Calculated properties

At the r2SCAN+rVV10 shifted to the HSE06 gap level, InNpI6 (space group C2) shows a long-wavelength refractive index of 2.17, an ε_inf of 4.73, a refractive index n (λ = 589 nm) of 2.51, a static electronic birefringence of 0.104, a refractive-index anisotropy at 589 nm of 0.480 and a direct absorption edge (α = 1 μm⁻¹) of 2.09 eV.
According to r2SCAN+rVV10 shifted to the HSE06 gap, trichlorotriamminerhodium(III) (space group P21/m, No. 11) has a long-wavelength refractive index of 1.81, an ε_inf of 3.29, a refractive index n (λ = 589 nm) of 1.85, a static electronic birefringence of 0.032, a refractive-index anisotropy at 589 nm of 0.037 and an Abbe number V_d of 32. As measured, Rh(NH3)3Cl3 (phase not stated) has a refractive index of 1.766 (least principal value).